Simulation summary

* GaAs (space group F-43m), Bi on As's site at the As core of the Lomer edge dislocation, Burgers vector 1/2⟨110⟩, line along ⟨110⟩, glide plane (001), core structure: 5/7 ring, one defect per 16.0 Å of line: r2SCAN meta-GGA (remark: the crystal between the cell's cores is strongly sheared) dNN(Bi), bulk, q = 0 2.64 Å, Löwdin partial charge of Bi in the bulk for the 0 charge state 0.20 e, relaxation volume Ω_rel in the bulk for charge state 0 15.7 Å3